[HSE12s] cubic Tl₄SbBi₃ [P4̄3m]: mean atomic volume = 39.7 Å^3/atom